| compound | case | theory | remark | result |
|---|---|---|---|---|
| Ge(111) terminated with 1 ML H (one per top Ge atom) and carrying an extra 1.6 H/nm² | reaction 1/2 H2(g) → H(surface), surface unit cell of 1.25 nm² | HSE06//r2SCAN+rVV10 | r2SCAN+rVV10 missed its lab check on metals; a rebuilt layer, which a real surface needn't reach | mean reaction energy (from zero up to this coverage) 0.40 eV |
| tungsten (100) surface, bare before adsorption, with 20.0 × 10¹⁴ F atoms/cm² adsorbed | reaction 1/2 F2(g) → F(surface), surface unit cell of 0.80 nm² | RPBE//r2SCAN+rVV10 | r2SCAN+rVV10 missed its lab check; a rebuilt layer, which a real surface needn't reach; r2SCAN+rVV10's magnetism here may be an artefact | mean reaction energy (from zero up to this coverage) -3.50 eV; mean reaction energy (from 15.0 per nm² up to this coverage) -2.63 eV |
| initially bare β-Si₃N₄(101̄0) surface at an adsorbed H coverage of 9.1 nm⁻² | reaction 1/2 H2(g) → H(surface), surface unit cell of 1.32 nm² | rev-vdW-DF2//r2SCAN+rVV10 | not checked against measurements; a rebuilt layer, which a real surface needn't reach | mean reaction energy (from zero up to this coverage) -1.46 eV; mean reaction energy (from 6.0 per nm² up to this coverage) -1.31 eV |
| H-saturated Si(111) (one H bonded to each top Si atom) after 1.7 HCl per nm² have been adsorbed | reaction HCl(g) → HCl(surface, split or whole), surface unit cell of 1.15 nm² | HSE06//r2SCAN+rVV10 | r2SCAN+rVV10 missed its lab check on metals; a rebuilt layer, which a real surface needn't reach | mean reaction energy (from zero up to this coverage) -0.31 eV; mean reaction energy (from 0.9 per nm² up to this coverage) -0.57 eV |
| initially bare tetragonal SrTiO3(001), SrO-ended, after replacing 0.8 O per nm² by 2 Cl each | reaction O(surface) + 2 HCl(g) → 2 Cl(surface) + H2O(g), 1.21 nm² cell | rev-vdW-DF2//r2SCAN+rVV10 | not checked against measurements | mean reaction energy (from zero up to this coverage) -3.36 eV |
| niobium (110) surface, bare before adsorption, with 4.3 × 10¹⁴ H atoms/cm² adsorbed | reaction 1/2 H2(g) → H(surface), surface unit cell of 0.92 nm² | r2SCAN+rVV10 | this method missed its lab check | mean reaction energy (from zero up to this coverage) -1.09 eV; mean reaction energy (from 3.3 per nm² up to this coverage) -1.09 eV |
| initially bare α-Al2O3(0001), after replacing 2.9 O per nm² by S | reaction O(surface) + H2S(g) → S(surface) + H2O(g), surface unit cell of 1.37 nm² | RPA@PBEsol//r2SCAN+rVV10 | not checked against measurements; a rebuilt layer, which a real surface needn't reach | mean reaction energy (from zero up to this coverage) 0.75 eV |
| GaN(0001) surface precovered with 3/4 ML OH and 1/4 ML H₂O atop Ga, with 3.8 HCl per nm² then adsorbed | reaction HCl(g) → HCl(surface, split or whole), surface unit cell of 1.05 nm² | r2SCAN+rVV10 | not checked against measurements; a rebuilt layer, which a real surface needn't reach; the polar slab has an unscreened field; the starting surface has a lower form | mean reaction energy (from zero up to this coverage) -1.67 eV; mean reaction energy (from 1.9 per nm² up to this coverage) -1.48 eV |
| initially bare NiSi(010), in the setting Pnma, whose b is the shortest axis, after adsorbing 0.9 O per nm² | reaction O(g) → O(surface), 1.13 nm² cell | rev-vdW-DF2//r2SCAN+rVV10 | not checked against measurements; a rebuilt layer, which a real surface needn't reach; the starting surface has a lower form | mean reaction energy (from zero up to this coverage) -6.61 eV |
| palladium (111) surface, bare before adsorption, with 15.3 × 10¹⁴ O atoms/cm² adsorbed | reaction 1/2 O2(g) → O(surface), surface unit cell of 0.79 nm² | rev-vdW-DF2//r2SCAN+rVV10 | r2SCAN+rVV10 missed its lab check; a rebuilt layer, which a real surface needn't reach; its electronic state is in doubt; r2SCAN+rVV10's magnetism here may be an artefact | mean reaction energy (from zero up to this coverage) -0.83 eV; mean reaction energy (from 11.5 per nm² up to this coverage) -0.59 eV |
| initially adsorbate-free CoSi₂(111) with an outermost Si-Co-Si trilayer, bearing 16.4 adsorbed S atoms per nm² | reaction S(g) → S(surface), surface unit cell of 1.10 nm² | RPBE//r2SCAN+rVV10 | not checked against measurements; a rebuilt layer, which a real surface needn't reach | mean reaction energy (from zero up to this coverage) -3.56 eV |
| tantalum (110) surface, bare before adsorption, with 13.0 × 10¹⁴ O atoms/cm² adsorbed | reaction 1/2 O2(g) → O(surface), surface unit cell of 0.92 nm² | r2SCAN+rVV10 | this method missed its lab check | mean reaction energy (from zero up to this coverage) -4.98 eV; mean reaction energy (from 9.8 per nm² up to this coverage) -4.40 eV |